Computed values

With DFT (LDA), we obtain for V2TaHfGe2 [P4mm] a cell volume per atom of 15.1 Å^3/atom.
Calculations on TaAs [I41md] (-2% uniaxial strain along [100]) with r²SCAN+D3(BJ)-ATM yield a ΔE vs. the undeformed cell of 4.397 meV atom⁻¹ and a uniaxial stress σ (positive in tension) of -4.414 GPa.
With DFT-PBEsol, we obtain for Au4BaSb2 [R-3m] (with the lattice vectors of SrAu4Sb2) a density of states within about 0.2 eV of the Fermi energy of 0.274 states/eV per atom.
With B3LYP, we obtain for OCl2 [I4_1/amd] (pressurized to 0.5 GPa) a calculated direct band gap of 3.146 eV.
Calculations on SnIn2Ag6Sb [P-6m2] with SevenNet-0 (machine-learned potential) (remark: without LO-TO splitting) yield a top zone-centre optical mode of 151 1/cm.
Calculations on Mo4Ru5Al [P4/mmm] (+2.25% shear strain between [100] and [001]) with PET-MAD-S 1.6 (machine-learned potential) yield a ΔE vs. the undeformed cell of 2.129 meV atom⁻¹ and a τ_shear of 2.044 GPa.
Calculations on Co3Ru2 [P4/mmm] with MACE-MPA-0 (machine-learned potential) yield a compression modulus of 243 GPa.
With revTPSS, we obtain for Hf4Si2CP [P-3m1] a cell volume per atom of 16.5 Å^3/atom.
Calculations on Ni3Nb2 [I4/mmm] with DFT (r2SCAN) yield a cell volume per atom of 13.5 Å^3/atom.
Experiment gives VC0.5 (alloy, orthorhombic, Pbcn) at ambient pressure a band gap of 0 eV (a metal, no gap). With hybrid DFT (HSE06), we obtain for α-CV2 (pressurized to 5 GPa) a calculated band gap of 0.00 eV.
With DFT (LDA), we obtain for C9H9ClN2O2 [P-1] (+1.6% biaxial strain parallel to (001)) a mh* (harmonic average over directions) of 2.556 m0.
With DFT-PBEsol, we obtain for Rh2MnGa [P4/mmm] a magnetization M of 1.03 μ_B/atom.